At the r2SCAN with HSE06's shift level, melt-quenched amorphous (SiO2)0.61(MgO)0.39 (remark: a learned potential made the glass) shows a calculated Eg (Tauc) of 6.08 eV and a refractive index n at λ = 633 nm of 1.546.
According to r2SCAN with HSE06's shift, melt-quenched amorphous As40Te42Se18 (at.%) (remark: a learned potential made the glass; this method failed a lab check: Tauc gap, between like materials) has a calculated Eg (Tauc) of 0.977 eV.
According to r2SCAN with HSE06's shift, amorphous Hf80Si11Al9 oxide (remark: a learned potential made the glass) has a calculated Eg (Tauc) of 5.61 eV and a refractive index n at λ = 633 nm of 2.013.
At the r2SCAN with HSE06's shift level, amorphous Si55Mg32Al13 oxide (remark: a learned potential made the glass) shows a calculated Eg (Tauc) of 6.04 eV and a refractive index n at λ = 633 nm of 1.564.
According to r2SCAN with HSE06's shift, melt-quenched amorphous Si0.63Sr0.37O0.732N0.599 (remark: a learned potential made the glass) has a calculated Eg (Tauc) of 4.84 eV and a refractive index n at λ = 633 nm of 1.802.
At the r2SCAN with HSE06's shift level, melt-quenched amorphous (Al2O3)0.416(MgO)0.4(B2O3)0.184 (remark: a learned potential made the glass) shows a calculated Eg (Tauc) of 5.69 eV and a refractive index n at λ = 633 nm of 1.621.
According to r2SCAN with HSE06's shift, melt-quenched amorphous (Y2O3)0.493(ZrO2)0.507 (remark: a learned potential made the glass) has a calculated Eg (Tauc) of 5.34 eV and a refractive index n at λ = 633 nm of 2.050.
At the r2SCAN with HSE06's shift level, melt-quenched amorphous (Al2O3)0.399(SiO2)0.336(HfO2)0.266 (remark: a learned potential made the glass) shows a calculated Eg (Tauc) of 6.05 eV and a refractive index n at λ = 633 nm of 1.718.
At the r2SCAN with HSE06's shift level, melt-quenched amorphous Sb56Se44 (at.%) (remark: a learned potential made the glass; this method failed a lab check: Tauc gap, between like materials) shows a calculated Eg (Tauc) of 0.783 eV.
At the r2SCAN with HSE06's shift level, melt-quenched amorphous (SnO2)0.497(In2O3)0.105(SiO2)0.199(WO3)0.199 (remark: a learned potential made the glass) shows a calculated Eg (Tauc) of 3.77 eV and a refractive index n at λ = 633 nm of 1.953.
According to r2SCAN with HSE06's shift, melt-quenched amorphous (HfO2)0.383(ZrO2)0.383(Al2O3)0.13(Ta2O5)0.105 (remark: a learned potential made the glass) has a calculated Eg (Tauc) of 4.89 eV and a refractive index n at λ = 633 nm of 2.063.
At the r2SCAN with HSE06's shift level, melt-quenched amorphous La0.55Si0.45O0.792N0.622 (remark: a learned potential made the glass) shows a calculated Eg (Tauc) of 3.90 eV and a refractive index n at λ = 633 nm of 2.114.
According to r2SCAN with HSE06's shift, amorphous Si65Mg35 oxide (remark: a learned potential made the glass) has a calculated Eg (Tauc) of 6.26 eV and a refractive index n at λ = 633 nm of 1.557.
According to r2SCAN with HSE06's shift, melt-quenched amorphous (Ta2O5)0.258(HfO2)0.415(GeO2)0.327 (remark: a learned potential made the glass) has a calculated Eg (Tauc) of 5.09 eV and a refractive index n at λ = 633 nm of 1.965.
At the r2SCAN with HSE06's shift level, melt-quenched amorphous (HfO2)0.901(Al2O3)0.099 (remark: a learned potential made the glass) shows a calculated Eg (Tauc) of 5.50 eV and a refractive index n at λ = 633 nm of 2.043.
According to r2SCAN with HSE06's shift, melt-quenched amorphous (Al2O3)0.246(BaO)0.435(La2O3)0.203(SiO2)0.116 (remark: a learned potential made the glass) has a calculated Eg (Tauc) of 5.33 eV and a refractive index n at λ = 633 nm of 1.828.
At the r2SCAN with HSE06's shift level, melt-quenched amorphous (Bi2O3)0.117(SiO2)0.112(TeO2)0.771 (remark: a learned potential made the glass) shows a calculated Eg (Tauc) of 3.67 eV and a refractive index n at λ = 633 nm of 2.145.
At the r2SCAN with HSE06's shift level, melt-quenched amorphous (Sc2O3)0.427(Ta2O5)0.282(HfO2)0.291 (remark: a learned potential made the glass) shows a calculated Eg (Tauc) of 4.92 eV and a refractive index n at λ = 633 nm of 2.128.
At the r2SCAN with HSE06's shift level, amorphous Al32Zn25P23B20 oxide (remark: a learned potential made the glass) shows a calculated Eg (Tauc) of 5.34 eV and a refractive index n at λ = 633 nm of 1.598.
At the r2SCAN with HSE06's shift level, melt-quenched amorphous Ge13As40Te8Se39 (at.%) (remark: a learned potential made the glass; this method failed a lab check: Tauc gap, between like materials) shows a calculated Eg (Tauc) of 1.07 eV.
According to r2SCAN with HSE06's shift, melt-quenched amorphous Ge23Sb25Te42Se10 (at.%) (remark: a learned potential made the glass; this method failed a lab check: Tauc gap, between like materials) has a calculated Eg (Tauc) of 0.559 eV.
According to r2SCAN with HSE06's shift, amorphous Zr60Al18Nb13Ta9 oxide (remark: a learned potential made the glass) has a calculated Eg (Tauc) of 4.53 eV and a refractive index n at λ = 633 nm of 2.135.
At the r2SCAN with HSE06's shift level, melt-quenched amorphous (SiO2)0.78(Al2O3)0.152(P2O5)0.067 (remark: a learned potential made the glass) shows a calculated Eg (Tauc) of 7.03 eV and a refractive index n at λ = 633 nm of 1.481.
According to r2SCAN with HSE06's shift, melt-quenched amorphous (ZrO2)0.76(SiO2)0.24 (remark: a learned potential made the glass) has a calculated Eg (Tauc) of 5.37 eV and a refractive index n at λ = 633 nm of 2.009.
According to r2SCAN with HSE06's shift, melt-quenched amorphous Al0.63La0.37O0.93N0.38 (remark: a learned potential made the glass) has a calculated Eg (Tauc) of 4.15 eV and a refractive index n at λ = 633 nm of 2.002.
At the r2SCAN with HSE06's shift level, melt-quenched amorphous (ZrO2)0.49(SiO2)0.35(HfO2)0.16 (remark: a learned potential made the glass) shows a calculated Eg (Tauc) of 5.42 eV and a refractive index n at λ = 633 nm of 1.935.
At the r2SCAN with HSE06's shift level, melt-quenched amorphous (HfO2)0.674(SiO2)0.274(Al2O3)0.053 (remark: a learned potential made the glass) shows a calculated Eg (Tauc) of 5.73 eV and a refractive index n at λ = 633 nm of 1.915.
According to r2SCAN with HSE06's shift, melt-quenched amorphous (HfO2)0.7(TeO2)0.3 (remark: a learned potential made the glass) has a calculated Eg (Tauc) of 4.01 eV and a refractive index n at λ = 633 nm of 2.082.
According to r2SCAN with HSE06's shift, melt-quenched amorphous Ge5Sb60Te35 (at.%) (remark: a learned potential made the glass; this method failed a lab check: Tauc gap, between like materials) has a calculated Eg (Tauc) of 0.265 eV.
According to r2SCAN with HSE06's shift, melt-quenched amorphous (Al2O3)0.481(SiO2)0.37(HfO2)0.148 (remark: a learned potential made the glass) has a calculated Eg (Tauc) of 6.05 eV and a refractive index n at λ = 633 nm of 1.671.
According to r2SCAN with HSE06's shift, melt-quenched amorphous Si0.71Al0.29O1.172N0.456 (remark: a learned potential made the glass) has a calculated Eg (Tauc) of 5.65 eV and a refractive index n at λ = 633 nm of 1.683.
According to r2SCAN with HSE06's shift, melt-quenched amorphous Si0.69Ca0.31O0.991N0.466 (remark: a learned potential made the glass) has a calculated Eg (Tauc) of 5.53 eV and a refractive index n at λ = 633 nm of 1.746.